Simulation summary

Formula  Space group  System  Functional  Remark  Result
Si in place of Co at the Σ3 (112)[11̄0] symmetric tilt boundary of CaF2-structure CoSi₂  -  areal concentration: one antisite defect in every 1.04 nm²  DFT-PBEsol  not checked against measurements; the fracture surfaces are metastable  Rice-Wang change in the work of separation per antisite atom (negative if embrittling) (antisite atom at its most stable site on either fracture surface) -1.51 eV
amorphous In-Zn oxide (In:Zn = 1:3)  -  O atom (bonded to 4 Zn at 1.94 to 2.01 Å), defect-free, quenched sample 3  HSE06 on r2SCAN geometries  such values missed their lab check; a learned potential made the glass  quadrupole coupling C_Q of ¹⁷O 1.82 MHz
water attack on cluster-modeled GaN (GaCl₂(H₂O)-NH₂) with Ga-N bond rupture in aqueous solution  -  hydrolysis in pure water, 3 additional explicit water molecules  ωB97M-V/SMD//B3LYP-D4  this method missed its lab check; includes the metal's uptake of water; the metal may hold too few waters  electronic energy of the reactant complex relative to the separated reactants -35.0 kJ/mol; electronic energy of the transition state relative to the separated reactants (Ga-N breaks) 9.3 kJ/mol; electronic energy of the product complex relative to the separated reactants -45.0 kJ/mol
gallium(III) arsenide  -  magnesium replacing gallium (Mg_{Ga}), defect charge -1, concentration 1e20 cm⁻³, carrier-phonon scattering not included  HSE06 (partly with r2SCAN force constants) + T-matrix and Boltzmann transport  the same calculation in r2SCAN missed its lab check on dopants that give free carriers; the defect's scattering is probably a little low  mean phonon-defect scattering rate (0.5 THz) 0.024 ns⁻¹; mean phonon-defect scattering rate (1 THz) 0.43 ns⁻¹; mean phonon-defect scattering rate (1.5 THz) 3.6 ns⁻¹; mean phonon-defect scattering rate (2 THz) 24 ns⁻¹; mean phonon-defect scattering rate (3 THz) 20 ns⁻¹; mean phonon-defect scattering rate (4 THz) 5.2 ns⁻¹
gaseous LaBr(NH2)  -  name: amidobromolanthanum  ωB97M-V//ωB97X-D3(BJ)  not checked against measurements  adiabatic ionization energy 5.30 eV
water attack on cluster-modeled InP (In(OH)₂(H₂O)-PH₂) with In-P bond rupture in aqueous solution  -  hydrolysis in pure water, 3 additional explicit water molecules  LC-ωPBE-D3(BJ)/SMD//B3LYP-D4  this method missed its lab check; rough, as its top isn't a saddle; the metal has fewer neighbors than in many solids, so may react far more easily than its film; the metal may hold too few waters; ωB97M-V's barriers on metals are below measured ones  Gibbs energy barrier at 25 °C (largest rise from the reactants or any minimum reached first) 95.3 kJ/mol; log10 of the Eyring rate per bond in s⁻¹ (25 °C, in pure water) -3.9
amorphous InGaZnO4  -  O atom (bonded to 1 In, 1 Ga and 2 Zn; 2.74 Å from the defect) at interstitial H (charge -1; as H on metal; nearest metals Zn at 1.7 Å, Zn at 1.8 Å, In at 2.2 Å, Zn at 2.5 Å and In at 3.2 Å)  LAK on r2SCAN geometries  such values missed their lab check; a learned potential made the glass; usually not the lowest form at this charge  quadrupole coupling C_Q of ¹⁷O -2.03 MHz
gas-phase dissociative electron attachment e⁻ + RhMe(CO)2 → Rh(CO)2⁻ + CH3  -  -  PBE0-D3(BJ)//ωB97X-D3(BJ)  not checked against measurements  thermochemical threshold energy at 0 K 0.20 eV
sub-stoichiometric tetragonal Hf₀.₅Zr₀.₅O₂ (P42/nmc) with 6.25% uncompensated vacancies on O sites  -  fully relaxed, single Hf₁₆Zr₁₆O₆₀ SQS  r2SCAN+rVV10  -  density 8.298 g/cm³; effective polar phonon frequency 178 cm-1
SiH3(NMe2) adsorbed on chlorinated rutile TiO2(110), with 2.6 terminal Cl and 2.6 bridging Cl per nm²  -  coverage 0.87 × 10¹⁴ cm⁻², molecular state  RPBE-D3//r2SCAN+rVV10  not checked against measurements; depends on the slab's thickness; at best metastable, as a reacted form is lower in r2SCAN+rVV10  adsorption energy (negative if bound) -0.88 eV
amorphous SiBCN with 8% H (modelled as Si28B24N54C8H10)  -  reaction B-N + HF → B-F + H-N of one molecule with one B-N bond, at one 1.44 Å bond picked for a low transition state, with the attacked B bonded to 3 N, and the leaving N to 1 H, 1 B and 1 Si at angles of 116° and 118° to the bond  r2SCAN+rVV10  the glass is a bond-switching model; this glass's gap and easiest reactions may be those of defects; the highest of 2 saddles; the attacked bond doesn't fully break  zero-point correction to the transition-state energy (relative to the free gas and the empty glass) 0.00 eV
elemental silicon  -  carbon–vacancy defect pair (C_{Si}–V_{Si}), spin magnetic moments of 0 and 1 μB in charge states 0 and -1, respectively  HISS  the spin is unsure; may be a broken-symmetry spin state  mass-weighted displacement ΔQ between the charge states (0/-1) 0.99 amu^½ Å; largest displacement of an atom between the charge states (0/-1) 0.08 Å
Ti5Si3  P63/mcm  O trapped at a vacancy of Ti, the lowest of the inequivalent Ti sites, O next to 5 Ti  DFT-r2SCAN  not checked against measurements; includes the vacancy's move to another kind of site; a site further from the vacancy may bind it more  binding energy of interstitial O to the vacancy (positive if they attract, without zero-point energy) -0.60 eV; binding energy of interstitial O to the vacancy (positive if they attract, with zero-point energy) -0.60 eV
amorphous InGaZnO_x (In/Ga/Zn molar ratio 1/3/6)  -  O atom (bonded to 1 In, 1 Ga and 1 Zn; 3.31 Å from the defect) at an O vacancy (charge 0; the missing O was bonded to 1 Ga and 3 Zn; nearest metals Ga at 1.6 Å, Zn at 1.6 Å, Zn at 1.9 Å, Zn at 2.5 Å and Zn at 3.3 Å)  HSE06 on r2SCAN geometries  such values missed their lab check; a learned potential made the glass  quadrupole coupling C_Q of ¹⁷O 5.54 MHz
cubic platinum dialuminide  Fm3̄m, cubic  carbon interstitial (Cᵢ), CH₄ and H₂ partial pressures of 1 bar each, compound formation neglected  RPBE on rescaled r2SCAN geometries  not checked against measurements; a lower, broken-up form of the interstitial isn't counted  log10 of the solubility in C atoms per host atom (100 °C) -44.0; log10 of the solubility in C atoms per host atom (400 °C) -22.0; log10 of the solubility in C atoms per host atom (800 °C) -11.5
a-SiO₂ with an OH site density of 4.1 sites/nm²  -  reaction O-H* + Hf(MeCp)2Me2 → O-Hf(MeCp)2Me* + CH4 (Hf(MeCp)2Me2 = dimethylbis(methylcyclopentadienyl)hafnium) at a full inhibitor layer of (dimethylamino)trimethylsilane (bound by SiMe3(NMe2) + H* → SiC3H9* + C2H7N; 2.8 per nm²), less one molecule per cell,, supercell area of 1.45 nm²  r2SCAN+rVV10  not checked against measurements; one patch of a glass that a learned potential made; the slab has a lower form  transition-state energy (relative to the separated reactants) 0.32 eV; activation barrier (from the adsorbed state) 1.15 eV; shift of the transition-state energy by the inhibitor (inhibited less uninhibited surface, each at its best site) 0.84 eV; reaction energy (from the separated reactants to the adsorbed products) -1.41 eV; reaction energy (from the separated reactants to the separated products) -1.91 eV
aluminium nitride  -  phosphorus replacing aluminum (P_{Al}), Q = -1, S = 1/2, point group ~Cs  DFT-HSE06  this charge is never the stable one  net spin on all the Al atoms 0.14 electrons; net spin on all the N atoms 0.36 electrons; net spin on all the P atoms 0.50 electrons
hydroxylated monoclinic ZrO2(-111), with 2.3 terminal OH, 2.3 bridging OH and 2.3 H2O per nm²  -  reaction O-H* + HfCl4 → O-HfCl3* + HCl (first ligand exchange), simulation cell of area 1.33 nm²  r2SCAN+rVV10  -  highest occupied level of the slab (before the step, relative to vacuum) -6.65 eV; lowest unoccupied level of the slab (before the step, relative to vacuum) -2.17 eV; change in the cell's outward dipole (at the transition state, from the surface before the step) -0.61 e Å
ScSi  Cmcm  Sc on Si's site paired with one Si vacancy  r2SCAN + transition-state theory with r2SCAN vibrations  this method missed its lab check on diffusion in compounds; uses lower magnetic states in which it wasn't relaxed  log10 of the defect's own diffusion coefficient in cm²/s at 300 °C (along a) -29.2
the gas-phase reaction Al(CH3CH(CH3)O)(CH3)2 + Si(OH)(NH2)3 → Al(OSi(NH2)3)(CH3)2 + CH3CH(CH3)OH  -  second reactant: a molecular model of a silanol on nitride; surface modeled: silicon nitride  ωB97X-D3(BJ)  -  H-O distance (new bond in the second product) 0.96 Å; H-O Mayer bond order (new bond in the second product) 0.98
wurtzite AlN with Ga on 16.7% of the cation sites and Lu on 16.7% of the cation sites  -  stress-free, one quasi-random Al32Ga8Lu8N48 cell  r2SCAN+rVV10  this method missed its lab check  optical permittivity perpendicular to c 4.83; optical permittivity along c 4.98
second transition state for B–N bond cleavage in B(OH)₂-NHSiH₃ (SiBN cluster model) by HF in aqueous solution  -  3 further explicit waters, etchant at 1 mol/L, associative path; at this point: 2 H transfers  B3LYP-D4/C-PCM  -  B-N distance (bond to the leaving group) 1.542 Å; magnitude of the imaginary frequency 748 cm-1
amorphous In-Ga-Zn oxide (In:Ga:Zn = 5:1:6)  -  O atom (bonded to 2 In and 2 Zn; 3.27 Å from the defect) at interstitial H (charge -1; as a hydroxyl; nearest metals In at 2.5 Å, In at 2.6 Å, Zn at 2.6 Å, Zn at 2.7 Å and In at 2.9 Å)  HSE06 on r2SCAN geometries  such values missed their lab check; a learned potential made the glass; it may ionize in a larger cell; metals trap two of the electrons, and in HSE06 such forms are almost never as stable as charge +1; includes a lasting rearrangement of the glass  quadrupole coupling C_Q of ¹⁷O -3.04 MHz
amorphous InGaZnO₄ with an amorphous SiO₂ overlayer (model #2)  -  mean line of the regular In atoms inside the amorphous InGaZnO4 in a stack  PBEsol ΔSCF on HSE06 geometries  one small model of the interface  difference of the In 3d binding energy from that of gaseous InCl3 (the solid's counted from the valence band maximum of amorphous InGaZnO4, and the gas's from the vacuum level) -9.98 eV
AlH(CH₃)Cl* on Al-terminated RuAl(100)  -  -  r2SCAN+rVV10//rev-vdW-DF2  the same calculation in rev-vdW-DF2 missed its lab check  adsorption energy (negative if bound) -2.49 eV; formation energy (against Al(s), CH4(g), HCl(g) and H2(g)) -2.44 eV
otherwise H-covered 4H-SiC(0001)  -  reaction SiHCl(g) → SiHCl* (addition to dangling bonds; the Si atom bridges the two sites) at two neighbouring top atoms (bare Si and bare Si), 0.98 nm² cell  r2SCAN+rVV10  -  length of the new Si-Si bond in the product (shorter of two) 2.45 Å; length of the new Si-Si bond in the product (longer of two) 2.46 Å
the gas-phase dissociative electron attachment e⁻ + As(iPr)Cl2 → As(iPr)Cl + Cl⁻  -  -  B2GP-PLYP-D3(BJ)//ωB97X-D3(BJ)  not checked against measurements  thermochemical threshold energy at 0 K -0.22 eV
regular Hf-O bond near the interface of amorphous HfO2 on monolayer WSe2  -  2.4 Å into the amorphous HfO2 from interface 1, total charge 0, reaction: Hf-O + H2O → Hf-OH + H-O  r2SCAN+rVV10 + transition-state theory with a kT/h prefactor  one path at one site in one model; not checked against measurements  log10 of the zero-point-corrected forward rate per second (at 125 °C) 0.8; log10 of the zero-point-corrected forward rate per second (at 400 °C) 6.0
free-standing (101)-oriented film of polar orthorhombic HfO₂ (Pmn21, 6 cation layers thick)  -  indexed on a 3.4 × 5.1 × 3.8 Å cell, 1×2 cell, with 1 × (O²⁻ added on the positive face and O²⁻ taken off on the negative face) per 52 Å² cell  one-shot HSE06 on r2SCAN+rVV10 orbitals and geometries  not checked against measurements; includes the effect of the field from its faces' net charge; it may have no barrier to the lower form; rough, as the bare film leaves this phase; only metastable  energy change from the bare film (per pair of charges put on the faces, negative if favorable) 4.157 eV
Al segregant at the Ta-terminated Ir(111)/WC-type TaN(0001) coincidence interface  -  1 solute per 1.02 nm², 16:13 surface unit cell match, twist angle 13.9°, TaN strain 2.7% and 2.7%  DFT-r2SCAN  not checked against measurements; an idealized interface, with no sites tried inside the TaN  segregation energy from a substitutional site in bulk Ir (negative if bound) (most stable site) -0.07 eV
an As dangling bond (backed by one Al, one Ga and one In) with added Cl near the interface of Al2O3 on As-terminated In0.5Ga0.5As(001)  -  0.8 Å into the In0.5Ga0.5As from interface 2, the lower As-terminated (001) face of In0.5Ga0.5As against Al2O3  DFT-HSE06  one site in one model; the passivant doesn't stay bonded at the defect; the defect moves or rebonds away from this site  net spin moment (charge state -1) 1 μB; length of the Cl atom's shortest bond, to Al (charge state -1) 2.351 Å; intrinsic atomic orbital (IAO) charge of the Cl atom (charge state -1) -0.27 e; largest Hirshfeld spin of one atom, on As (charge state -1) 0.67 μB
fragmentation of gas-phase C₄H₂⁺ to CH⁺ and neutral CHCC  -  parent molecule: butadiyne  ωB97M-V//ωB97X-D3(BJ)  not checked against measurements  dissociation energy at 0 K 9.44 eV